## amorphous Hf63Ti19Al18 oxide
r2SCAN with HSE06's shift results
remark: a learned potential made the glass
calculated Tauc gap energy ET: 4.376 eV
n (λ = 633 nm): 2.100

## non-crystalline Sn–Sb–Te–S (14 at.% Sn, 46 at.% Sb, 21 at.% Te and 19 at.% S)
r2SCAN with HSE06's shift results
remark: a learned potential made the glass; this method failed a lab check: Tauc gap, between like materials
calculated Tauc gap energy ET: 0.442 eV

## non-crystalline LaSiHfOx (La:Si:Hf = 63:28:9)
r2SCAN with HSE06's shift results
remark: a learned potential made the glass
calculated Tauc gap energy ET: 5.563 eV
n (λ = 633 nm): 1.918

## non-crystalline (Zr0.81Hf0.19)O2
r2SCAN with HSE06's shift results
remark: a learned potential made the glass
calculated Tauc gap energy ET: 5.178 eV
n (λ = 633 nm): 2.178

## non-crystalline silicon strontium oxide (Sr/(Si+Sr) = 0.11)
r2SCAN with HSE06's shift results
remark: a learned potential made the glass
calculated Tauc gap energy ET: 7.076 eV
n (λ = 633 nm): 1.501

## non-crystalline ZrLaYOx (Zr:La:Y = 53:36:11)
r2SCAN with HSE06's shift results
remark: a learned potential made the glass
calculated Tauc gap energy ET: 5.124 eV
n (λ = 633 nm): 2.129

## non-crystalline Si-Al-O-N (cation ratio Si:Al = 66:34, N/(N+O) = 0.4)
r2SCAN with HSE06's shift results
remark: a learned potential made the glass
calculated Tauc gap energy ET: 5.164 eV
n (λ = 633 nm): 1.760

## non-crystalline Ge–Sb–Se (11 at.% Ge, 30 at.% Sb and 59 at.% Se)
r2SCAN with HSE06's shift results
remark: a learned potential made the glass; this method failed a lab check: Tauc gap, between like materials
calculated Tauc gap energy ET: 1.364 eV

## amorphous Ge37Se57Te6
r2SCAN with HSE06's shift results
remark: a learned potential made the glass; this method failed a lab check: Tauc gap, between like materials
calculated Tauc gap energy ET: 1.285 eV

## non-crystalline ZrAlTaYOx (Zr:Al:Ta:Y = 62:16:14:8)
r2SCAN with HSE06's shift results
remark: a learned potential made the glass
calculated Tauc gap energy ET: 5.117 eV
n (λ = 633 nm): 2.101

## non-crystalline silicon germanium oxide (Si0.55Ge0.45O2)
r2SCAN with HSE06's shift results
remark: a learned potential made the glass
calculated Tauc gap energy ET: 5.909 eV
n (λ = 633 nm): 1.528

## amorphous Si53Mg47 oxynitride with 48% N
r2SCAN with HSE06's shift results
remark: a learned potential made the glass
calculated Tauc gap energy ET: 4.709 eV
n (λ = 633 nm): 1.802